MnCaPH (#129) | r²SCAN | B/G ratio: 1.32 | longitudinal speed of sound: 5.75 km s⁻¹ | transverse sound velocity: 3.53 km s⁻¹ | average sound velocity: 3.90 km s⁻¹ | Debye temperature θD: 462 K | theoretical minimum κL: 1.1 W/m·K
GaRuFe2 (#216) | r²SCAN (remark: metallic, and in good metals electrons carry most of the heat) | B/G ratio: 3.98 | longitudinal speed of sound: 5.35 km s⁻¹ | transverse sound velocity: 2.32 km s⁻¹ | average sound velocity: 2.62 km s⁻¹ | Debye temperature θD: 334 K | theoretical minimum κL: 1.0 W/m·K
Ni6Ba8N7 (#15) | r²SCAN | B/G ratio: 2.40 | longitudinal speed of sound: 4.07 km s⁻¹ | transverse sound velocity: 2.11 km s⁻¹ | average sound velocity: 2.36 km s⁻¹ | Debye temperature θD: 252 K | theoretical minimum κL: 0.59 W/m·K
SnGaIrCa (#36) | r²SCAN (remark: metallic, and in good metals electrons carry most of the heat) | B/G ratio: 1.95 | longitudinal speed of sound: 3.94 km s⁻¹ | transverse sound velocity: 2.18 km s⁻¹ | average sound velocity: 2.42 km s⁻¹ | Debye temperature θD: 263 K | theoretical minimum κL: 0.61 W/m·K
V3Pb2O9 (#1) | r2SCAN+U | B/G ratio: 1.86 | longitudinal speed of sound: 4.13 km s⁻¹ | transverse sound velocity: 2.31 km s⁻¹ | average sound velocity: 2.57 km s⁻¹ | Debye temperature θD: 321 K | theoretical minimum κL: 0.85 W/m·K
HfBiSe (#156) | r2SCAN+rVV10 (remark: metallic, and in good metals electrons carry most of the heat) | B/G ratio: 1.65 | longitudinal speed of sound: 2.51 km s⁻¹ | transverse sound velocity: 1.45 km s⁻¹ | average sound velocity: 1.61 km s⁻¹ | Debye temperature θD: 160 K | theoretical minimum κL: 0.34 W/m·K
HfZrC (C2/m) | r²SCAN (remark: metallic, and in good metals electrons carry most of the heat) | B/G ratio: 2.14 | longitudinal speed of sound: 4.78 km s⁻¹ | transverse sound velocity: 2.57 km s⁻¹ | average sound velocity: 2.87 km s⁻¹ | Debye temperature θD: 333 K | theoretical minimum κL: 0.84 W/m·K
Bi2Ge3O9 (#176) | r²SCAN | B/G ratio: 1.43 | longitudinal speed of sound: 3.96 km s⁻¹ | transverse sound velocity: 2.38 km s⁻¹ | average sound velocity: 2.63 km s⁻¹ | Debye temperature θD: 318 K | theoretical minimum κL: 0.80 W/m·K
PdLa2O2 (#139) | r²SCAN | B/G ratio: 2.95 | longitudinal speed of sound: 3.75 km s⁻¹ | transverse sound velocity: 1.81 km s⁻¹ | average sound velocity: 2.04 km s⁻¹ | Debye temperature θD: 221 K | theoretical minimum κL: 0.54 W/m·K
Pd3NiZr3As4 (#6) | r²SCAN (remark: metallic, and in good metals electrons carry most of the heat) | B/G ratio: 2.32 | longitudinal speed of sound: 5.15 km s⁻¹ | transverse sound velocity: 2.69 km s⁻¹ | average sound velocity: 3.01 km s⁻¹ | Debye temperature θD: 344 K | theoretical minimum κL: 0.86 W/m·K
GaZn2Ba (#38) | r²SCAN (remark: metallic, and in good metals electrons carry most of the heat) | B/G ratio: 2.03 | longitudinal speed of sound: 3.54 km s⁻¹ | transverse sound velocity: 1.93 km s⁻¹ | average sound velocity: 2.15 km s⁻¹ | Debye temperature θD: 222 K | theoretical minimum κL: 0.50 W/m·K
Fe4TiSi3 (#123) | r²SCAN | B/G ratio: 1.54 | longitudinal speed of sound: 8.45 km s⁻¹ | transverse sound velocity: 4.99 km s⁻¹ | average sound velocity: 5.53 km s⁻¹ | Debye temperature θD: 747 K | theoretical minimum κL: 2.1 W/m·K
CoTh2B10 (#55) | r²SCAN (remark: metallic, and in good metals electrons carry most of the heat) | B/G ratio: 1.25 | longitudinal speed of sound: 7.52 km s⁻¹ | transverse sound velocity: 4.68 km s⁻¹ | average sound velocity: 5.15 km s⁻¹ | Debye temperature θD: 710 K | theoretical minimum κL: 2.0 W/m·K
Pd3Se2 (#63) | r²SCAN (remark: metallic, and in good metals electrons carry most of the heat) | B/G ratio: 4.17 | longitudinal speed of sound: 4.28 km s⁻¹ | transverse sound velocity: 1.83 km s⁻¹ | average sound velocity: 2.06 km s⁻¹ | Debye temperature θD: 238 K | theoretical minimum κL: 0.66 W/m·K
Rh4PdGa3 (P4/mmm) | r²SCAN (remark: metallic, and in good metals electrons carry most of the heat) | B/G ratio: 3.01 | longitudinal speed of sound: 5.28 km s⁻¹ | transverse sound velocity: 2.53 km s⁻¹ | average sound velocity: 2.85 km s⁻¹ | Debye temperature θD: 353 K | theoretical minimum κL: 1.0 W/m·K
Ca4Zn3Ga5 (Pm) | r²SCAN (remark: metallic, and in good metals electrons carry most of the heat) | B/G ratio: 1.32 | longitudinal speed of sound: 4.88 km s⁻¹ | transverse sound velocity: 2.99 km s⁻¹ | average sound velocity: 3.30 km s⁻¹ | Debye temperature θD: 358 K | theoretical minimum κL: 0.80 W/m·K